First-principles data

Formula, Symmetry, Method, Theoretical band gap [eV], experimental value
Bi3O2SeSCl, I4mm, r2SCAN+rVV10, 1.1, -
Cr4Ti5Si3O20, P1, r2SCAN+U, 1.3, -
Cs4H2Te, Cmmm, DFT-HSE06, 2.9, -
BeO, Fm-3m, r2SCAN0, 12.0, BeO (P63mc): band gap 10.4 eV
Bi2CuCoO6, C2/m, r2SCAN+U+rVV10, 0.5, -
V2GaO6, Cm, r2SCAN+U, 0.6, -
NbSc2O5, P2_1/c, DFT-r2SCAN, 0.5, -
YFeO3, P63cm, DFT-HSE06, 3.0, YFeO3 (Pnma): band gap 2.6 eV (n-type electrode)